Computed values

Task: estimate the r²SCAN molecular dynamics result for one impact of a neutral 6.8 eV Xe atom on clean Pt(111) (incident at 45° from the normal, on a line that passes 1.84 Å from Pt at the top and 1.91 Å from Pt at the top, slab at 0 K, depths below the host's highest atom, negative above it) (remark: one trajectory, not a mean).
Answer: E_k(slab) after 1.3 fs 0.00 eV, E_k(slab) after 24 fs 0.00 eV, E_k(slab) after 44.4 fs 0.00 eV, E_k(slab) after 64.9 fs 0.00 eV, E_k(slab) after 85.7 fs 0.01 eV and E_k(slab) after 108.1 fs 0.19 eV

Task: estimate the ωB97M-V//ωB97X-D3(BJ) result for the gas-phase dissociative electron attachment e⁻ + InH(NMe2) → In(NMe2)⁻ + H (remark: not checked against measurements).
Answer: 0 K thermochemical limit for the reaction 0.99 eV

Q: What does DD-PBE0 on HSE06 geometries give for a nitrogen antisite on the oxygen site (N_O) in orthorhombic Si2N2O (No. 36) (charge +1, spin 1, about Cs symmetry, nucleus: Si with 1 O at 1.62 Å and 3 N at 1.71 to 1.74 Å, 4.17 Å from the atom with the most spin, mean of 2 alike) (remark: HSE06, which gave the structure, may spread the hole too far; the isotropic part lacks core polarization)?
A: The A_iso(²⁹Si) is -2.05 MHz and the ²⁹Si anisotropic hyperfine parameter b (with A∥ = a + 2b) is -0.36 MHz.

Q: What does TASK give for 2:1:2 amorphous In-Ga-Zn oxide (In:Ga:Zn atomic ratio) (remark: a learned potential made the glass; this method's gaps are too narrow, to judge by measurements; larger cells give narrower gaps)?
A: The computed gap measured between the tail states is 2.14 eV.

Q: What does r²SCAN+rVV10 give for a freestanding (110)-oriented monoclinic HfO2 (P21/c) thin film with a thickness of 16 cation layers (bare) (remark: not checked against measurements)?
A: The mean cation q_Bader (cation layer 7 from the surface, two-face average) is 2.65 e and the mean cation q_Bader (cation layer 8 from the surface, two-face average) is 2.65 e.

Task: estimate the r²SCAN with HSE06 band edges result for a beryllium-on-gallium substitution (Be_Ga) in rhombohedral GaInZnO4 (No. 160) (remark: this method missed its lab check).
Answer: highest stable defect charge state 1 e and lowest stable charge state q -1 e

Task: estimate the ωB97M-V//ωB97X-D3(BJ) result for gaseous GeH2(CF3) (name: dihydrido(trifluoromethyl)germanium).
Answer: Ge 4p AO contribution to the excess-electron MO (optimized anion) 64 %, Ge 4s AO contribution to the excess-electron MO (optimized anion) 20 %, H 1s AO contribution to the excess-electron MO (optimized anion) 9 % and RMS radius of the excess-electron orbital in the relaxed anion 1.8 Å

Q: What does CCSD(T)//ωB97X-D3(BJ) give for the gas-phase dissociative electron attachment e⁻ + SnCp(OH) → Sn(OH)⁻ + Cp (remark: not checked against measurements)?
A: The 0 K thermochemical limit for the reaction is 1.88 eV.

Q: What does transition-state theory on optB88-vdW//r²SCAN+rVV10 give for the reaction HfCp2Cl2 → Hf(C5H5)2Cl* + Cl* (HfCp2Cl2 = dichlorobis(cyclopentadienyl)hafnium) at a full inhibitor layer of acetylacetone (enol) (bound by Hacac → C5H7O2* + ½ H2; 2.5 per nm²) on clean Ru(0001) (1.57 nm² cell, gas at 10 Pa) (remark: not checked against measurements; from a constrained structure, not a true saddle; the inhibitors move aside, over an unknown barrier; the top may be a constrained point on the way into the layer; with estimated vibrations)?
A: The decadic logarithm of the rate coefficient in s⁻¹ for reaction out of the adsorbed state at 250 °C is 4.3.

Q: What does DFT (r2SCAN) give for Cl segregated to the coincidence interface between Ir(111) and N-terminated wurtzite AlN(000-1) (most stable site, one solute atom per 0.77 nm², matched at 4:3 surface cells, rotated by 30°, AlN strained by 1% and 1%) (remark: an idealized interface, with no sites tried inside the AlN)?
A: The d_min(Cl-Ir) at the Cl solute is 2.32 Å, the d_min(Cl-N) at the Cl solute is 2.65 Å, the d_min(Cl-Al) at the Cl solute is 2.67 Å, the QTAIM charge of the Cl solute is -0.40 e and the Voronoi volume V_V of solute Cl is 16.8 Å^3.

Q: What does r²SCAN+rVV10 give for bismuth-doped HfO2, monoclinic P21/c polymorph, 12.5% cation-site substitution, 3.12% of O sites vacant as compensation (stress-free, one quasi-random Hf28Bi4O62 cell) (remark: not checked against measurements)?
A: The relative energy (polar Pca2_1 phase = 0) is -10.4 meV per formula unit.

Q: What does DD-PBE0 on HSE06 geometries give for the hydrogen-nitrogen pair (H_i–N_O) in β-Ga2O3 (charge +1, spin 1/2, on the O site with 3 Ga at a mean 1.87 Å, about C1 symmetry, nucleus: Ga with 3 O at 1.83 to 1.87 Å and 1 N at 1.89 Å, 1.89 Å from the atom with the most spin) (remark: this charge is never the stable one; the isotropic part lacks core polarization)?
A: The ⁶⁹Ga isotropic hyperfine coupling is -121 MHz and the dipolar hyperfine coupling T(⁶⁹Ga) (A∥ = A_iso + 2T) is 2.84 MHz.

Q: What does r²SCAN+rVV10 give for N,N'-diisopropylformamidine adsorbed on α-cristobalite SiO2(101) with 4.9 single silanols per nm² (coverage 0.61 per nm², intact)?
A: The Bader net charge on the adsorbed molecule or its fragments is 0.12 e and the vacuum level shift ΔE_vac due to adsorption is -0.34 eV.

Q: What does a collision-limit estimate on CCSD(T)//PBE0-D3(BJ) give for the gas-phase reaction TiCl3(OMe) → TiCl2(OMe) + Cl (remark: not checked against measurements)?
A: The log10 of an upper bound on the high-pressure rate constant in s⁻¹ at 200 °C is -24.7, the log10 of an upper bound on the high-pressure rate constant in s⁻¹ at 300 °C is -17.2 and the log10 of an upper bound on the high-pressure rate constant in s⁻¹ at 400 °C is -12.0.

Q: What does PBE0-D3(BJ)//ωB97X-D3(BJ) give for the gas-phase dissociative electron attachment e⁻ + WF6 → WF5⁻ + F (remark: not checked against measurements)?
A: The 0 K thermochemical limit for the reaction is 2.71 eV.

Q: What does r²SCAN on HSE06 geometries give for hydrogen in an interstitial position (H_i) in bixbyite Y2O3 (charge 0, spin 1/2, about C3 symmetry, nucleus: Y with 6 O at 2.26 to 2.33 Å and 1 H at 2.44 Å, 2.44 Å from the atom with the most spin, mean of 4 alike) (remark: this charge is never the stable one)?
A: The Voronoi atomic spin population ρ is -0.003 electrons.

Q: What does DFT (r2SCAN) give for a Ga atom (neighbours O at 1.84, 1.86, 1.89, 1.96 and 2.06 Å; nearest metal Ga at 2.84 Å; 2.56 Å from the defect) at an O vacancy (charge +2; the missing O was bonded to 3 Ga; nearest metals Ga at 2.3 Å, Ga at 2.3 Å, Ga at 2.6 Å, Ga at 2.8 Å and Ga at 3.5 Å) in amorphous gallium zinc oxide with an atomic Ga:Zn ratio of 5:1 (remark: such values missed their lab check; a learned potential made the glass)?
A: The C_Q (e²qQ/h) of ⁷¹Ga is 21.5 MHz and the electric field gradient asymmetry parameter is 0.81.

Q: What does r²SCAN molecular dynamics give for a recoiling N atom in AlN (P63mc) (wurtzite structure, bonded to 4 Al, 192-atom cell at 0 K, kicked about 3° off the line of one of its bonds, away from that neighbour, 68° from pointing at a bonded neighbour, 106° from the c axis, on a line that passes 1.4 Å from the N atom 4.1 Å ahead)?
A: The highest kinetic energy reached by any atom except the primary knock-on atom after a recoil of 11.9 eV is 0.9 eV, the highest kinetic energy reached by any atom except the primary knock-on atom after a recoil of 14.3 eV is 0.7 eV, the highest kinetic energy reached by any atom except the primary knock-on atom after a recoil of 17.2 eV is 1.2 eV, the highest kinetic energy reached by any atom except the primary knock-on atom after a recoil of 20.6 eV is 5.2 eV, the highest kinetic energy reached by any atom except the primary knock-on atom after a recoil of 22.6 eV is 1.0 eV and the highest kinetic energy reached by any atom except the primary knock-on atom after a recoil of 24.8 eV is 1.8 eV.

Q: What does ωB97X-D3(BJ) give for the gas-phase reaction CoCp(CO) + Si(OH)(OSiH3)3 → CoH(OSi(OSiH3)3)Cp(CO) (second reactant: a molecular model of a lone silanol; surface modeled: silica)?
A: The standard entropy of activation at 298 K (p° = 1 bar) on the triplet surface with respect to infinitely separated reactants is -201.6 J/(mol K) and the zero-point vibrational energy (ZPVE) contribution to the enthalpy of activation from the isolated reactants on the triplet surface is -9.3 kJ mol⁻¹.

Q: What does r²SCAN+rVV10 give for t-phase ZrO2 (space group P42/nmc) with 12.5 cation% In and 12.5 cation% Ta (stress-free, one quasi-random Zr24In4Ta4O64 cell) (remark: not checked against measurements)?
A: The shortest edge length of the pseudo-cubic unit cell is 5.078 Å, the pseudocubic lattice parameter b_pc, with a_pc ≤ b_pc ≤ c_pc is 5.085 Å and the longest cell edge in the pseudocubic setting is 5.246 Å.

Q: What does LAK + Boltzmann transport with a constant mean free path give for orthorhombic Pb5Ba3 (No. 63) (r2SCAN structure, axes b < a < c) (remark: the same calculation in r2SCAN missed its lab check)?
A: The initial slope dρ_H/dB of the ordinary Hall resistivity for B ∥ a at 295 K (negative if electron-like) is 2.56 ×10⁻¹⁰ m³/C, the ordinary Hall effect (OHE) coefficient in a weak b-axis magnetic field at 295 K (negative for electrons) is 7.41 ×10⁻¹⁰ m³/C, the ordinary weak-field Hall coefficient at 295 K with the field along the c axis (negative for electron-like carriers) is -5.45 ×10⁻¹⁰ m³/C and the directionally averaged low-field Hall coefficient R_0 at T = 295 K is 1.51 ×10⁻¹⁰ m³/C.

Task: estimate the r²SCAN+rVV10 result for ZrO2:Al (Pca2₁, 6.25% cation-site substitution, 1.56% of O sites vacant for charge balance) ((001) film at -3% biaxial strain, one quasi-random Zr30Al2O63 cell, uniform polarization reversal through the tetragonal structure) (remark: not checked against measurements).
Answer: polarization switching barrier 62.0 meV per formula unit, energy offset of the reversed-polarization state from the starting state, without dopant migration 44.0 meV per formula unit and switched charge density along c divided by two (P_s) 53.0 μC cm⁻²

Q: What does PBEsol on r²SCAN geometries give for Ru on N's site in TaN (P-6m2) (remark: not checked against measurements; may not be converged with the cell's size)?
A: The heat of solution of ruthenium (references: bulk Ru, N2) is 11.08 eV.

Task: estimate the ωB97M-V//ωB97X-D3(BJ) result for the reaction GeCl2I2⁺(g) → GeCl2I(g) + I⁺(g) (remark: not checked against measurements).
Answer: E_diss at 0 K 3.06 eV

Q: What does r²SCAN+rVV10 give for the reaction HfCl4 → HfCl4 (which only trades Cl with the surface, and is left with no bond to it) on Cl-capped silicon (100)-(2×1) surface, one Cl on each atom of the dimers (1.18 nm² cell)?
A: The d_TS(Cl–Si) of the bond formed in the reaction is 2.40 Å, the d_TS(Si–Cl) of the bond cleaved in the reaction is 2.44 Å, the lower bound on the magnitude of the imaginary vibrational frequency at the transition state is 52 cm^-1 and the zero-point correction to the activation energy measured from the separated reactants is 0.01 eV.

Q: What does rev-vdW-DF2 give for the N in-diffusion saddle point at the (111)-oriented Ir surface (the most weakly bound atom of an adsorbed layer of 5.2 N atoms/nm² (3 per cell), with the others left on the surface, between its most stable site on the surface and that up to 2.15 Å deep)?
A: The N height above the topmost atoms of the clean surface is 0.14 Å, the nearest-neighbor N–Ir distance is 1.86 Å, the minimum separation between this N and the remaining N adatoms is 3.22 Å and the N Bader charge is -0.83 e.

Task: estimate the r²SCAN on r²SCAN+rVV10 geometries result for Ge substituting for Al at the 180° domain wall on (10-10) in wurtzite AlN (the zigzag inversion boundary IDB*, charge +1, one defect per 185 Å² of wall, wall moving held flat) (remark: not checked against measurements; uncorrected for its images' field, which can attract the wall).
Answer: barrier to the wall stepping through the defect in the more favorable direction 6.033 eV, ΔE‡ of the domain-wall step through the defect, harder direction 6.163 eV, ΔE_barrier for the DW to pass the defect, overall, easier direction 6.150 eV and overall activation energy for the domain wall to cross the defect, harder direction 6.167 eV

Task: estimate the scalar-relativistic Hartree-Fock result for a neutral N atom interacting with a neutral I atom in vacuum (lowest electronic state found, relative to the separate atoms) (remark: not checked against measurements).
Answer: two-body interaction energy at 1.1 Å separation 46.10 eV, two-body interaction energy at 1.2 Å separation 28.14 eV, two-body interaction energy at 1.3 Å separation 16.82 eV, two-body interaction energy at 1.4 Å separation 9.804 eV, two-body interaction energy at 1.5 Å separation 5.529 eV and two-body interaction energy at 1.6 Å separation 2.966 eV

Task: estimate the r²SCAN+rVV10 result for silicon-doped tetragonal-phase HfO2 (P42/nmc), doping level 6.25% of cation sites (clamped to the polar phase's (111) plane at -1% biaxial strain, in its own lowest orientation, one quasi-random Hf30Si2O64 cell) (remark: the tetragonal cell is distorted, and is tetragonal only on average).
Answer: mean atomic charge of Si from Bader analysis 3.31 e, mean atomic charge of Hf from Bader analysis 2.74 e and mean atomic charge of O from Bader analysis -1.39 e

Task: estimate the detailed balance with unit sticking on optB88-vdW//rev-vdW-DF2 result for Cu(111) with adsorbed CH3NC(CH3)NCO (remark: the same calculation in rev-vdW-DF2 missed its lab check on binding energies).
Answer: log10(k_des/s⁻¹) at 200 °C 5.4, log10(k_des/s⁻¹) at 300 °C 7.7 and log10(k_des/s⁻¹) at 400 °C 9.2

Task: estimate the harmonic transition-state theory on optB88-vdW//rev-vdW-DF2 result for Ti(NH2)(HI)I3* dissociation into Ti(NH2)I3* and HI* on the N/Ti-terminated TiN(100) surface (remark: the same calculation in rev-vdW-DF2 missed its lab check on barriers; the path may rise further; only an estimate, as no saddle converged).
Answer: log₁₀(k_−1/s⁻¹), reverse step, per site with θ = 1 for each reacting adsorbate, T = 300 °C 1.5

Q: What does B2GP-PLYP-D3(BJ)//ωB97X-D3(BJ) give for the gas-phase dissociation GaMe(NHtBu) → GaMe + NHtBu (remark: not checked against measurements)?
A: The bond dissociation energy (BDE) at 0 K is 1.95 eV.